crystal, symmetry, theory, result
PtPdAgSi, P4mm, PBEsol, C13 135.8 GPa; C33 217.2 GPa; C44 56.02 GPa; ħω_p (directional average) 5.860 eV; ωp (basal plane) 5.845 eV; ωp ∥ c 5.891 eV
Cs₄BeSb₂, R3̄m, PBEsol, C13 5.29 GPa; C33 29.12 GPa; C44 3.55 GPa; Poisson's ratio from the Hill-averaged bulk and shear moduli 0.318; polycrystalline P-wave velocity 2.175 km s⁻¹; isotropic aggregate VS 1.124 km s⁻¹
Be₂Zn₃S₄Se, I4̄m2, PBEsol, C13 64.16 GPa; C33 123.1 GPa; C44 55.51 GPa; Poisson's ratio from the Hill-averaged bulk and shear moduli 0.280; polycrystalline P-wave velocity 5.923 km s⁻¹; isotropic aggregate VS 3.273 km s⁻¹
Ba₂SH₂, I4/mmm, PBEsol, C13 22.96 GPa; C33 77.90 GPa; C44 12.52 GPa; Poisson's ratio from the Hill-averaged bulk and shear moduli 0.307; polycrystalline P-wave velocity 3.739 km s⁻¹; isotropic aggregate VS 1.973 km s⁻¹
YFe2GeSi, I4mm, PBEsol, C13 120.3 GPa; C33 200.0 GPa; C44 86.99 GPa; largest local magnetic moment (spin contribution) 0.186 Bohr magnetons; Poisson's ratio from the Hill-averaged bulk and shear moduli 0.289; polycrystalline P-wave velocity 6.027 km s⁻¹
LaHfIr₂, P4/mmm, PBEsol, C13 131.0 GPa; C33 265.2 GPa; C44 39.31 GPa; ħω_p (directional average) 5.045 eV; ωp (basal plane) 5.130 eV; ωp ∥ c 4.870 eV
RbTl2NbSe4, I-42m, PBEsol, C13 7.68 GPa; C33 30.74 GPa; C44 2.49 GPa; Poisson's ratio from the Hill-averaged bulk and shear moduli 0.380
AuGaSe₂, P4₂/m, LDA, C13 8.86 GPa; C33 59.08 GPa; C44 3.40 GPa; Poisson's ratio from the Hill-averaged bulk and shear moduli 0.325; polycrystalline P-wave velocity 1.981 km s⁻¹; isotropic aggregate VS 1.008 km s⁻¹
SrNiSeO₆, P312, LDA, C13 73.80 GPa; C33 162.5 GPa; C44 53.56 GPa; Poisson's ratio from the Hill-averaged bulk and shear moduli 0.296; polycrystalline P-wave velocity 6.479 km s⁻¹; isotropic aggregate VS 3.489 km s⁻¹
Cs₃RbSe₂, P4̄m2, PBEsol, C13 9.20 GPa; C33 23.79 GPa; C44 4.66 GPa; Poisson's ratio from the Hill-averaged bulk and shear moduli 0.324; polycrystalline P-wave velocity 2.366 km s⁻¹; isotropic aggregate VS 1.206 km s⁻¹
MnVF₆, R3̄, PBEsol, C13 19.61 GPa; C33 77.13 GPa; C44 37.63 GPa; largest local magnetic moment (spin contribution) 4.064 Bohr magnetons; Poisson's ratio from the Hill-averaged bulk and shear moduli 0.070; polycrystalline P-wave velocity 3.953 km s⁻¹
V₂Pb, I4/mmm, HSE06, C13 100.5 GPa; C33 207.6 GPa; C44 77.70 GPa; Poisson's ratio from the Hill-averaged bulk and shear moduli 0.327; polycrystalline P-wave velocity 4.663 km s⁻¹; isotropic aggregate VS 2.364 km s⁻¹
MgCd₃S₂Se₂, R3m, PBEsol, C13 38.78 GPa; C33 86.67 GPa; C44 14.01 GPa; Poisson's ratio from the Hill-averaged bulk and shear moduli 0.365; polycrystalline P-wave velocity 4.049 km s⁻¹; isotropic aggregate VS 1.867 km s⁻¹
HfZrCu₂, P4mm, HSE06, C13 99.02 GPa; C33 180.1 GPa; C44 65.20 GPa; Poisson's ratio from the Hill-averaged bulk and shear moduli 0.296; polycrystalline P-wave velocity 4.555 km s⁻¹; isotropic aggregate VS 2.452 km s⁻¹
La₂ScZn, P4mm, PBEsol, C13 28.97 GPa; C33 45.63 GPa; C44 34.80 GPa; ħω_p (directional average) 3.871 eV; ωp (basal plane) 4.209 eV; ωp ∥ c 3.087 eV
Ba3S2Te, P-3m1, AM05, C13 27.59 GPa; C33 59.16 GPa; C44 29.28 GPa; Poisson's ratio from the Hill-averaged bulk and shear moduli 0.259; polycrystalline P-wave velocity 3.772 km s⁻¹; isotropic aggregate VS 2.152 km s⁻¹